## CoNi [No. 166]
LAK results
net magnetic moment μ: 1.28 μB per atom
expt.: Co0.5Ni0.5 (alloy, Fm-3m): saturation moment per atom 1.14 μB

## NpSn₃ [No. 123], (100)-plane biaxial strain: +0.5%
DFT (PBEsol) results
net magnetic moment μ: 0.00 μB per atom

## Sc2IrRuCo4C2 [I4/mmm]
DFT (PBEsol) results
net magnetic moment μ: 0.09 μB per atom

## ZrTa₂Fe₃ [No. 123], (001)-plane biaxial strain: +2.4%
AM05 results
net magnetic moment μ: 0.31 μB per atom

## EuMgSb [No. 139]
r2SCAN meta-GGA results
net magnetic moment μ: 2.35 μB per atom

## PdFe₂CoNi [No. 99]
HISS results
net magnetic moment μ: 1.86 μB per atom

## UNi₂B₂C [No. 139], ε_[110] = +2.25%, uniaxial
DFT (PBEsol) results
net magnetic moment μ: 0.00 μB per atom

## CrZrTaC₃ [No. 44]
r2SCAN meta-GGA results
net magnetic moment μ: 0.42 μB per atom

## BaTaRhO₆ [No. 149]
DFT-LDA results
net magnetic moment μ: 0.21 μB per atom

## Co3RuAg6Cu6 [Pm], +1% uniaxial strain along [100]
r2SCAN meta-GGA results
net magnetic moment μ: 0.41 μB per atom

## MnSnNi₆ [No. 123]
AM05 results
net magnetic moment μ: 0.56 μB per atom

## TaMo₃O₈ [No. 148]
DFT (PBEsol) results
net magnetic moment μ: 0.55 μB per atom